Computed values

- LuNi2 Laves phase, relaxed using the r2SCAN functional: r2SCAN + Boltzmann transport with a constant relaxation time (remark: this method missed its lab check on Hall coefficients for a constant mean free path) 295 K ordinary Hall coeff. (low field, − for electrons, + for holes) 2.90 ×10⁻¹⁰ m³/C
- BaRh2P2 in #139, relaxed using the r2SCAN functional: PBEsol + Boltzmann transport with a constant relaxation time (remark: the same calculation in r2SCAN missed its lab check on Hall coefficients for a constant mean free path; a component's sign depends on the scattering that is assumed) weak-field ordinary Hall coefficient at 295 K with the magnetic field along the a axis -0.248 ×10⁻¹⁰ m³/C, ordinary weak-field Hall coefficient at 295 K with the field along the c axis (negative for electron-like carriers) 0.454 ×10⁻¹⁰ m³/C, direction-averaged ordinary low-field Hall coefficient RH at 295 K (negative for electrons) -0.014 ×10⁻¹⁰ m³/C
- LuPt2Si2 in #139, relaxed using the r2SCAN functional: r2SCAN + Boltzmann transport with a constant mean free path (remark: this method missed its lab check; a component's sign depends on the scattering that is assumed) weak-field ordinary Hall coefficient at 295 K with the magnetic field along the a axis 1.94 ×10⁻¹⁰ m³/C, ordinary weak-field Hall coefficient at 295 K with the field along the c axis (negative for electron-like carriers) 0.306 ×10⁻¹⁰ m³/C, direction-averaged ordinary low-field Hall coefficient RH at 295 K (negative for electrons) 1.40 ×10⁻¹⁰ m³/C
- antiperovskite Ti3InC in #221, relaxed using the r2SCAN functional: r2SCAN + spin-orbit coupling + Boltzmann transport with a constant mean free path (remark: the same calculation in r2SCAN missed its lab check) 295 K ordinary Hall coeff. (low field, − for electrons, + for holes) 2.23 ×10⁻¹⁰ m³/C
- monoclinic LaPt2Ge2 in #14, r²SCAN geometry, b < c < a setting: PBEsol + Boltzmann transport with a constant relaxation time (remark: the same calculation in r2SCAN missed its lab check on Hall coefficients for a constant mean free path; so anisotropic that a polycrystal's value can lie far from the mean) direction-averaged ordinary low-field Hall coefficient RH at 295 K (negative for electrons) 1.00 ×10⁻¹⁰ m³/C
- Ni8Bi8SI in #75, relaxed using the r2SCAN functional: r2SCAN + spin-orbit coupling + Boltzmann transport with a constant relaxation time (remark: the same calculation in r2SCAN missed its lab check on Hall coefficients for a constant mean free path; a component's sign depends on the scattering that is assumed; so anisotropic that a polycrystal's value can lie far from the mean) weak-field ordinary Hall coefficient at 295 K with the magnetic field along the a axis -3.30 ×10⁻¹⁰ m³/C, ordinary weak-field Hall coefficient at 295 K with the field along the c axis (negative for electron-like carriers) -24.0 ×10⁻¹⁰ m³/C, direction-averaged ordinary low-field Hall coefficient RH at 295 K (negative for electrons) -10.2 ×10⁻¹⁰ m³/C
- LuNi2Al3 in #191, relaxed using the r2SCAN functional: HSE06 + Boltzmann transport with a constant mean free path (remark: the same calculation in r2SCAN missed its lab check; the mean Hall coefficient's sign depends on the scattering that is assumed) weak-field ordinary Hall coefficient at 295 K with the magnetic field along the a axis 1.20 ×10⁻¹⁰ m³/C, ordinary weak-field Hall coefficient at 295 K with the field along the c axis (negative for electron-like carriers) -11.8 ×10⁻¹⁰ m³/C, direction-averaged ordinary low-field Hall coefficient RH at 295 K (negative for electrons) -3.13 ×10⁻¹⁰ m³/C
- BaNi12B6 in #166, relaxed using the r2SCAN functional: PBEsol + Boltzmann transport with a constant relaxation time (remark: the same calculation in r2SCAN missed its lab check on Hall coefficients for a constant mean free path; a component's sign depends on the scattering that is assumed) weak-field ordinary Hall coefficient at 295 K with the magnetic field along the a axis -1.49 ×10⁻¹⁰ m³/C, ordinary weak-field Hall coefficient at 295 K with the field along the c axis (negative for electron-like carriers) 0.118 ×10⁻¹⁰ m³/C, direction-averaged ordinary low-field Hall coefficient RH at 295 K (negative for electrons) -0.951 ×10⁻¹⁰ m³/C
- NiAs-type NbS in P63/mmc, r2SCAN structure: HSE06 + Boltzmann transport with a constant relaxation time (remark: the same calculation in r2SCAN missed its lab check on Hall coefficients for a constant mean free path; the lattice has imaginary phonons at 295 K in one or more functionals) weak-field ordinary Hall coefficient at 295 K with the magnetic field along the a axis -2.65 ×10⁻¹⁰ m³/C, ordinary weak-field Hall coefficient at 295 K with the field along the c axis (negative for electron-like carriers) -0.849 ×10⁻¹⁰ m³/C, direction-averaged ordinary low-field Hall coefficient RH at 295 K (negative for electrons) -2.05 ×10⁻¹⁰ m³/C
- ScPdSi in #62, r²SCAN meta-GGA geometry, axes labelled c, a, b from longest to shortest: LAK + Boltzmann transport with a constant relaxation time (remark: the same calculation in r2SCAN missed its lab check on Hall coefficients for a constant mean free path; so anisotropic that a polycrystal's value can lie far from the mean) weak-field ordinary Hall coefficient at 295 K with the magnetic field along the a axis 5.16 ×10⁻¹⁰ m³/C, normal Hall coefficient at 295 K (low field along b, negative for n-type conduction) 2.88 ×10⁻¹⁰ m³/C, ordinary weak-field Hall coefficient at 295 K with the field along the c axis (negative for electron-like carriers) 4.49 ×10⁻¹⁰ m³/C, direction-averaged ordinary low-field Hall coefficient RH at 295 K (negative for electrons) 4.17 ×10⁻¹⁰ m³/C
- MgAg2In in #225, relaxed using the r2SCAN functional: r2SCAN + spin-orbit coupling + Boltzmann transport with a constant mean free path (remark: the same calculation in r2SCAN missed its lab check; the lattice has imaginary phonons at 295 K in one or more functionals) 295 K ordinary Hall coeff. (low field, − for electrons, + for holes) 2.36 ×10⁻¹⁰ m³/C
- TaPd in #129, relaxed using the r2SCAN functional: r2SCAN + spin-orbit coupling + Boltzmann transport with a constant mean free path (remark: the same calculation in r2SCAN missed its lab check; a component's sign depends on the scattering that is assumed; so anisotropic that a polycrystal's value can lie far from the mean) weak-field ordinary Hall coefficient at 295 K with the magnetic field along the a axis 0.631 ×10⁻¹⁰ m³/C, ordinary weak-field Hall coefficient at 295 K with the field along the c axis (negative for electron-like carriers) -0.671 ×10⁻¹⁰ m³/C, direction-averaged ordinary low-field Hall coefficient RH at 295 K (negative for electrons) 0.197 ×10⁻¹⁰ m³/C
- 1T-TiSe2, relaxed using the r2SCAN functional: r2SCAN + Boltzmann transport with a constant mean free path (remark: this method missed its lab check; without dispersion, so weakly bound layers or chains may lie too far apart; it has a gap, or nearly one, in some functional, so may be no metal; the lattice has imaginary phonons at 295 K in one or more functionals; the mean Hall coefficient's sign depends on the scattering that is assumed; so anisotropic that a polycrystal's value can lie far from the mean) weak-field ordinary Hall coefficient at 295 K with the magnetic field along the a axis -124 ×10⁻¹⁰ m³/C, ordinary weak-field Hall coefficient at 295 K with the field along the c axis (negative for electron-like carriers) 44.8 ×10⁻¹⁰ m³/C, direction-averaged ordinary low-field Hall coefficient RH at 295 K (negative for electrons) -67.9 ×10⁻¹⁰ m³/C
- La5B2N6 in C2/m, r2SCAN structure, axes b < c < a: r2SCAN + spin-orbit coupling + Boltzmann transport with a constant relaxation time (remark: the same calculation in r2SCAN missed its lab check on Hall coefficients for a constant mean free path; so anisotropic that a polycrystal's value can lie far from the mean) direction-averaged ordinary low-field Hall coefficient RH at 295 K (negative for electrons) -23.2 ×10⁻¹⁰ m³/C
- Mg5Ga2 in #72, r2SCAN-optimized geometry with lattice parameters c < a < b: r2SCAN + spin-orbit coupling + Boltzmann transport with a constant mean free path (remark: the same calculation in r2SCAN missed its lab check; the mean Hall coefficient's sign depends on the scattering that is assumed) weak-field ordinary Hall coefficient at 295 K with the magnetic field along the a axis -0.685 ×10⁻¹⁰ m³/C, normal Hall coefficient at 295 K (low field along b, negative for n-type conduction) -0.807 ×10⁻¹⁰ m³/C, ordinary weak-field Hall coefficient at 295 K with the field along the c axis (negative for electron-like carriers) 0.873 ×10⁻¹⁰ m³/C, direction-averaged ordinary low-field Hall coefficient RH at 295 K (negative for electrons) -0.206 ×10⁻¹⁰ m³/C
- La3Ru8B6 in #69, r²SCAN geometry, a < b < c setting: r2SCAN + Boltzmann transport with a constant relaxation time (remark: this method missed its lab check on Hall coefficients for a constant mean free path; a component's sign depends on the scattering that is assumed) weak-field ordinary Hall coefficient at 295 K with the magnetic field along the a axis 1.57 ×10⁻¹⁰ m³/C, normal Hall coefficient at 295 K (low field along b, negative for n-type conduction) 2.23 ×10⁻¹⁰ m³/C, ordinary weak-field Hall coefficient at 295 K with the field along the c axis (negative for electron-like carriers) -2.08 ×10⁻¹⁰ m³/C, direction-averaged ordinary low-field Hall coefficient RH at 295 K (negative for electrons) 0.573 ×10⁻¹⁰ m³/C
- Pd2Al in Pnma, r2SCAN structure, axes b < a < c: r2SCAN + Boltzmann transport with a constant relaxation time (remark: this method missed its lab check on Hall coefficients for a constant mean free path; the mean Hall coefficient's sign depends on the scattering that is assumed) weak-field ordinary Hall coefficient at 295 K with the magnetic field along the a axis 1.84 ×10⁻¹⁰ m³/C, normal Hall coefficient at 295 K (low field along b, negative for n-type conduction) -0.340 ×10⁻¹⁰ m³/C, ordinary weak-field Hall coefficient at 295 K with the field along the c axis (negative for electron-like carriers) 1.97 ×10⁻¹⁰ m³/C, direction-averaged ordinary low-field Hall coefficient RH at 295 K (negative for electrons) 1.16 ×10⁻¹⁰ m³/C
- dhcp La in #194, relaxed using the r2SCAN functional: r2SCAN + Boltzmann transport with a constant relaxation time (remark: this method missed its lab check on Hall coefficients for a constant mean free path; the structure isn't fully relaxed; the lattice has imaginary phonons at 295 K in one or more functionals) weak-field ordinary Hall coefficient at 295 K with the magnetic field along the a axis -0.618 ×10⁻¹⁰ m³/C, ordinary weak-field Hall coefficient at 295 K with the field along the c axis (negative for electron-like carriers) -2.84 ×10⁻¹⁰ m³/C, direction-averaged ordinary low-field Hall coefficient RH at 295 K (negative for electrons) -1.36 ×10⁻¹⁰ m³/C
- L21 YAg2In: RPBE + Boltzmann transport with electron-phonon scattering (remark: the same calculation in r2SCAN missed its lab check on Hall coefficients for a constant mean free path; may not be converged) 295 K ordinary Hall coeff. (low field, − for electrons, + for holes) 0.177 ×10⁻¹⁰ m³/C, Hall mobility limited by electron-phonon scattering at T = 295 K 0.79 cm²/Vs
- MgZn2-type YRe2, relaxed using the r2SCAN functional: LAK + Boltzmann transport with a constant relaxation time (remark: the same calculation in r2SCAN missed its lab check on Hall coefficients for a constant mean free path; the mean Hall coefficient's sign depends on the scattering that is assumed) weak-field ordinary Hall coefficient at 295 K with the magnetic field along the a axis -0.499 ×10⁻¹⁰ m³/C, ordinary weak-field Hall coefficient at 295 K with the field along the c axis (negative for electron-like carriers) 6.54 ×10⁻¹⁰ m³/C, direction-averaged ordinary low-field Hall coefficient RH at 295 K (negative for electrons) 1.85 ×10⁻¹⁰ m³/C
- LaAuAl3 in #107, relaxed using the r2SCAN functional: r2SCAN + spin-orbit coupling + Boltzmann transport with a constant mean free path (remark: the same calculation in r2SCAN missed its lab check) weak-field ordinary Hall coefficient at 295 K with the magnetic field along the a axis 3.33 ×10⁻¹⁰ m³/C, ordinary weak-field Hall coefficient at 295 K with the field along the c axis (negative for electron-like carriers) 3.08 ×10⁻¹⁰ m³/C, direction-averaged ordinary low-field Hall coefficient RH at 295 K (negative for electrons) 3.25 ×10⁻¹⁰ m³/C
- LaZn5 in P6/mmm, r2SCAN structure: PBEsol + Boltzmann transport with a constant relaxation time (remark: the same calculation in r2SCAN missed its lab check on Hall coefficients for a constant mean free path) weak-field ordinary Hall coefficient at 295 K with the magnetic field along the a axis 3.20 ×10⁻¹⁰ m³/C, ordinary weak-field Hall coefficient at 295 K with the field along the c axis (negative for electron-like carriers) 7.57 ×10⁻¹⁰ m³/C, direction-averaged ordinary low-field Hall coefficient RH at 295 K (negative for electrons) 4.66 ×10⁻¹⁰ m³/C
- ZrMoP in #189, relaxed using the r2SCAN functional: PBEsol + Boltzmann transport with a constant mean free path (remark: the same calculation in r2SCAN missed its lab check; the mean Hall coefficient's sign depends on the scattering that is assumed; so anisotropic that a polycrystal's value can lie far from the mean) weak-field ordinary Hall coefficient at 295 K with the magnetic field along the a axis 6.61 ×10⁻¹⁰ m³/C, ordinary weak-field Hall coefficient at 295 K with the field along the c axis (negative for electron-like carriers) -1.57 ×10⁻¹⁰ m³/C, direction-averaged ordinary low-field Hall coefficient RH at 295 K (negative for electrons) 3.88 ×10⁻¹⁰ m³/C
- Pt2Ga3 in #164, relaxed using the r2SCAN functional: PBEsol + Boltzmann transport with a constant relaxation time (remark: the same calculation in r2SCAN missed its lab check on Hall coefficients for a constant mean free path) weak-field ordinary Hall coefficient at 295 K with the magnetic field along the a axis 6.58 ×10⁻¹⁰ m³/C, ordinary weak-field Hall coefficient at 295 K with the field along the c axis (negative for electron-like carriers) 4.73 ×10⁻¹⁰ m³/C, direction-averaged ordinary low-field Hall coefficient RH at 295 K (negative for electrons) 5.96 ×10⁻¹⁰ m³/C
- Zr5CuSn3 in #193, relaxed using the r2SCAN functional: r2SCAN + Boltzmann transport with a constant relaxation time (remark: this method missed its lab check on Hall coefficients for a constant mean free path; a component's sign depends on the scattering that is assumed; may not be converged; so anisotropic that a polycrystal's value can lie far from the mean) weak-field ordinary Hall coefficient at 295 K with the magnetic field along the a axis -1.17 ×10⁻¹⁰ m³/C, ordinary weak-field Hall coefficient at 295 K with the field along the c axis (negative for electron-like carriers) 2.97 ×10⁻¹⁰ m³/C, direction-averaged ordinary low-field Hall coefficient RH at 295 K (negative for electrons) 0.211 ×10⁻¹⁰ m³/C
- FeB-type YNi, r²SCAN geometry, b < c < a setting: r2SCAN + Boltzmann transport with a constant relaxation time (remark: this method missed its lab check on Hall coefficients for a constant mean free path; a component's sign depends on the scattering that is assumed; so anisotropic that a polycrystal's value can lie far from the mean) weak-field ordinary Hall coefficient at 295 K with the magnetic field along the a axis 2.08 ×10⁻¹⁰ m³/C, normal Hall coefficient at 295 K (low field along b, negative for n-type conduction) -1.40 ×10⁻¹⁰ m³/C, ordinary weak-field Hall coefficient at 295 K with the field along the c axis (negative for electron-like carriers) 3.16 ×10⁻¹⁰ m³/C, direction-averaged ordinary low-field Hall coefficient RH at 295 K (negative for electrons) 1.28 ×10⁻¹⁰ m³/C
- IrCuAl2 in #67, at the r2SCAN equilibrium geometry, lattice constants ordered a < c < b: r2SCAN + spin-orbit coupling + Boltzmann transport with a constant relaxation time (remark: the same calculation in r2SCAN missed its lab check on Hall coefficients for a constant mean free path; a component's sign depends on the scattering that is assumed; so anisotropic that a polycrystal's value can lie far from the mean) weak-field ordinary Hall coefficient at 295 K with the magnetic field along the a axis 65.8 ×10⁻¹⁰ m³/C, normal Hall coefficient at 295 K (low field along b, negative for n-type conduction) 30.9 ×10⁻¹⁰ m³/C, ordinary weak-field Hall coefficient at 295 K with the field along the c axis (negative for electron-like carriers) 26.0 ×10⁻¹⁰ m³/C, direction-averaged ordinary low-field Hall coefficient RH at 295 K (negative for electrons) 40.9 ×10⁻¹⁰ m³/C
- YPdAl in #62, r²SCAN meta-GGA geometry, axes labelled c, a, b from longest to shortest: PBEsol + Boltzmann transport with a constant mean free path (remark: the same calculation in r2SCAN missed its lab check; a component's sign depends on the scattering that is assumed) weak-field ordinary Hall coefficient at 295 K with the magnetic field along the a axis -1.08 ×10⁻¹⁰ m³/C, normal Hall coefficient at 295 K (low field along b, negative for n-type conduction) -4.31 ×10⁻¹⁰ m³/C, ordinary weak-field Hall coefficient at 295 K with the field along the c axis (negative for electron-like carriers) 2.32 ×10⁻¹⁰ m³/C, direction-averaged ordinary low-field Hall coefficient RH at 295 K (negative for electrons) -1.02 ×10⁻¹⁰ m³/C
- jacutingaite (HgPt2Se3), relaxed using the r2SCAN functional: r2SCAN + spin-orbit coupling + Boltzmann transport with a constant relaxation time (remark: the same calculation in r2SCAN missed its lab check on Hall coefficients for a constant mean free path) weak-field ordinary Hall coefficient at 295 K with the magnetic field along the a axis -104 ×10⁻¹⁰ m³/C, ordinary weak-field Hall coefficient at 295 K with the field along the c axis (negative for electron-like carriers) -99.9 ×10⁻¹⁰ m³/C, direction-averaged ordinary low-field Hall coefficient RH at 295 K (negative for electrons) -103 ×10⁻¹⁰ m³/C
- full-Heusler LiPd2Ge, relaxed using the r2SCAN functional: r2SCAN + spin-orbit coupling + Boltzmann transport with a constant mean free path (remark: the same calculation in r2SCAN missed its lab check; the lattice has imaginary phonons at 295 K in one or more functionals) 295 K ordinary Hall coeff. (low field, − for electrons, + for holes) 0.010 ×10⁻¹⁰ m³/C
- BaSn3 in #194, relaxed using the r2SCAN functional: r2SCAN + spin-orbit coupling + Boltzmann transport with a constant mean free path (remark: the same calculation in r2SCAN missed its lab check; so anisotropic that a polycrystal's value can lie far from the mean) weak-field ordinary Hall coefficient at 295 K with the magnetic field along the a axis -4.20 ×10⁻¹⁰ m³/C, ordinary weak-field Hall coefficient at 295 K with the field along the c axis (negative for electron-like carriers) -18.4 ×10⁻¹⁰ m³/C, direction-averaged ordinary low-field Hall coefficient RH at 295 K (negative for electrons) -8.93 ×10⁻¹⁰ m³/C
- Ni13Ga9 in C2/m, r2SCAN structure, axes b < c < a: PBEsol + Boltzmann transport with a constant mean free path (remark: the same calculation in r2SCAN missed its lab check) direction-averaged ordinary low-field Hall coefficient RH at 295 K (negative for electrons) -0.237 ×10⁻¹⁰ m³/C